Simulation summary

At the HSE06 + SOC level, conduction electrons in AgCd2GaSe4 (silver cadmium gallium selenide) [Pm, no. 6] shows a Seebeck coefficient at 600 K and a carrier concentration of 1e+18 cm⁻³ of -40 μV K⁻¹, a Seebeck coefficient at 600 K and a carrier concentration of 1e+19 cm⁻³ of -79 μV K⁻¹ and a Seebeck coefficient at 600 K and a carrier concentration of 1e+20 cm⁻³ of -45 μV K⁻¹. At the r2SCAN + SOC level, hole-type charge carriers in La2BiCuS5 (lanthanum bismuth copper sulfide) [Pnma, no. 62] (remark: The undoped crystal's own electrons and holes change the coefficient by 10 μV/K or more up to 10¹⁸ per cm³ at 900 K, and the second set's often at heavier doping and lower temperature too. Those values hang on the gap, and on giving electrons and holes the same relaxation time. r2SCAN usually makes a gap too narrow. HSE06 gives these bands a gap of 1.56 eV) shows a Seebeck coefficient at 600 K and a carrier concentration of 1e+18 cm⁻³ of 710 μV K⁻¹, a Seebeck coefficient at 600 K and a carrier concentration of 1e+19 cm⁻³ of 512 μV K⁻¹, a Seebeck coefficient at 600 K and a carrier concentration of 1e+20 cm⁻³ of 321 μV K⁻¹ and a Seebeck coefficient at 600 K and a carrier concentration of 1e+21 cm⁻³ of 151 μV K⁻¹.